r2SCAN meta-GGA run on Li5MgZnN3 (lithium magnesium zinc nitride) (R3m) finished: ρ = 2.97 g cm⁻³, energy above the convex hull of competing phases = 14 meV atom⁻¹, cohesive energy of the solid = 3.06 eV per atom
r2SCAN meta-GGA run on sodium tetracyanoborate (NaBC4N4) (Fd-3m) finished: ρ = 1.12 g cm⁻³, energy above the convex hull of competing phases = 437 meV atom⁻¹, cohesive energy of the solid = 5.68 eV per atom [experiment: density 1.15 g/cm³ (cubic, single crystal, calculated from X-ray cell)]
DFT (PBE) run on Ta4Re5 (I4/mmm) finished: ρ = 18.75 g cm⁻³, energy above the convex hull of competing phases = 73 meV atom⁻¹, cohesive energy of the solid = 8.27 eV per atom, total DOS at the Fermi energy = 0.53 per eV per atom
r2SCAN meta-GGA run on K2CuO2 (potassium copper oxide) (Immm) finished: ρ = 3.78 g cm⁻³, cohesive energy of the solid = 3.40 eV per atom